Task: estimate the r²SCAN result for the (100) Ca4ScZn5 surface in #123 (terminated by 3 Zn (out of 5 Zn), with Ca4Sc beneath and, on the other side, terminated by 2 Zn (out of 5 Zn), with Ca4Sc beneath).
Answer: mean surface energy 1.09 J/m² and mean tensile surface stress averaged over directions 0.1 N/m

Q: What does r²SCAN give for the (001) Al4NiPt3Sr2 surface in #115 (terminated by a half layer of Sr, with Al beneath and, on the other side, terminated by a half layer of Sr, with Pt beneath)?
A: The mean surface energy is 1.17 J/m² and the mean tensile surface stress averaged over directions is 1.3 N/m.

Q: What does r²SCAN give for the (100) tricobalt boride surface in #62 (Co-terminated, with B beneath)?
A: The outer atoms move out from slab middle (Co) is -0.21 Å.

Task: estimate the r²SCAN+rVV10 result for the (0001) AgP2S6Sc surface in #163 (terminated by 3 S, with P beneath, from the bulk band edges).
Answer: ionization potential 6.3 eV